TiRuPtAl [I-4m2] | DFT (PBEsol) | lowest optical phonon at the zone centre (negative if imaginary) 137.2 cm⁻¹